1. initially unpassivated silver (111) surface with hydrogen adsorbed to an areal density of 3.5 atoms/nm², removal of one surface atom as Ag(g), 0.86 nm² cell: rev-vdW-DF2//r²SCAN+rVV10 (remark: not checked against measurements; an upper bound) minimum removal energy over the sites sampled, any ligands coming from the surface 3.39 eV
2. initially bare ZrN(100), after adsorbing 4.8 I per nm², removal of one surface atom as ZrI(g), 0.84 nm² cell: rev-vdW-DF2//r²SCAN+rVV10 (remark: not checked against measurements; an upper bound) minimum removal energy over the sites sampled, any ligands coming from the surface 8.86 eV
3. initially bare Si(111), with adatoms and rest atoms (2×2), after adsorbing 5.9 HCl per nm², removal of one surface atom as SiCl2(g), 1.53 nm² cell: r²SCAN+rVV10 (remark: not checked against measurements; a rebuilt layer, which a real surface needn't reach; an upper bound) minimum removal energy over the sites sampled, any ligands coming from the surface 2.06 eV
4. F-covered (3.8 per nm²) rearranged C54-TiSi$_2$(001), starting from the bare surface, removal of one surface atom as TiF(g), 1.57 nm² cell: rev-vdW-DF2//r²SCAN+rVV10 (remark: not checked against measurements; a rebuilt layer, which a real surface needn't reach; an upper bound) minimum removal energy over the sites sampled, any ligands coming from the surface 5.90 eV
5. initially unpassivated rhodium (111) surface with chlorine adsorbed to an areal density of 12.1 atoms/nm², removal of one surface atom as RhCl2(g), 0.75 nm² cell: rev-vdW-DF2//r²SCAN+rVV10 (remark: not checked against measurements; a rebuilt layer, which a real surface needn't reach; an upper bound; r2SCAN+rVV10's magnetism here may be an artefact) minimum removal energy over the sites sampled, any ligands coming from the surface 2.72 eV
6. initially unpassivated molybdenum (100) surface with hydrogen adsorbed to an areal density of 20.2 atoms/nm², removal of one surface atom as Mo(g), 0.79 nm² cell: r²SCAN+rVV10 (remark: not checked against measurements; an upper bound; r2SCAN+rVV10's magnetism here may be an artefact) minimum removal energy over the sites sampled, any ligands coming from the surface 6.85 eV
7. diamond(100)-(2×1), with one H on each dimer atom, after replacing 7.9 H per nm² by F, removal of one surface atom as CF(g), 1.01 nm² cell: HSE06//r²SCAN+rVV10 (remark: not checked against measurements; an upper bound) minimum removal energy over the sites sampled, any ligands coming from the surface 9.43 eV
8. Br-adsorbed InP(110) (θ = 16.3 Br/nm², initially adsorbate-free surface), removal of one surface atom as InBr2(g), 1.47 nm² cell: RPBE//r²SCAN+rVV10 (remark: not checked against measurements; a lower structure may exist; a rebuilt layer, which a real surface needn't reach; an upper bound) minimum removal energy over the sites sampled, any ligands coming from the surface 1.00 eV
9. GaN(0001) surface with 3/4 ML NH$_2$ and 1/4 ML NH$_3$ atop Ga, after substitution of Br for 5.7 NH$_2$ per nm², removal of one surface atom as GaBr3(g), 1.05 nm² cell: r²SCAN+rVV10 (remark: not checked against measurements; a rebuilt layer, which a real surface needn't reach; an upper bound; the polar slab has an unscreened field) minimum removal energy over the sites sampled, any ligands coming from the surface 4.82 eV
10. initially unpassivated aluminum (100) surface with nitrogen adsorbed to an areal density of 18.9 atoms/nm², removal of one surface atom as Al(g), 1.27 nm² cell: rev-vdW-DF2//r²SCAN+rVV10 (remark: not checked against measurements; a rebuilt layer, which a real surface needn't reach; an upper bound) minimum removal energy over the sites sampled, any ligands coming from the surface 3.53 eV
11. pristine monoclinic WO$_3$(001) slab after swapping 5.5 O atoms per nm² for 2 F atoms each, removal of one surface atom as WO2F2(g), 1.08 nm² cell: rev-vdW-DF2//r²SCAN+rVV10 (remark: not checked against measurements; a rebuilt layer, which a real surface needn't reach; an upper bound) minimum removal energy over the sites sampled, any ligands coming from the surface 1.57 eV
12. initially bare Ru(10-10), after adsorbing 13.1 Br per nm², removal of one surface atom as RuBr3(g), 0.92 nm² cell: r²SCAN+rVV10 (remark: not checked against measurements; a rebuilt layer, which a real surface needn't reach; an upper bound; r2SCAN+rVV10's magnetism here may be an artefact) minimum removal energy over the sites sampled, any ligands coming from the surface 2.83 eV